Calculated properties

## gas-phase reaction Zr(OMe)4(C2H4) → Zr(OMe)4 + C2H4
PBE0-D3(BJ) results
remark: a ligand is only loosely held
shortest Zr-C distance to the leaving ligand in the reactant: 3.539 Å
longest Zr-C distance to the leaving ligand in the reactant: 3.547 Å
total Wiberg-Mayer bond order to the leaving ligand: 0.05
Bader charge on the leaving ligand in the reactant: 0.01 e
electronic dissociation energy to unrelaxed fragments: 19 kJ/mol

## gas-phase reaction ZrF4(C2H4) → ZrF4 + C2H4
PBE0-D3(BJ) results
shortest Zr-C distance to the leaving ligand in the reactant: 3.041 Å
longest Zr-C distance to the leaving ligand in the reactant: 3.044 Å
total Wiberg-Mayer bond order to the leaving ligand: 0.16
Bader charge on the leaving ligand in the reactant: 0.06 e
electronic dissociation energy to unrelaxed fragments: 47 kJ/mol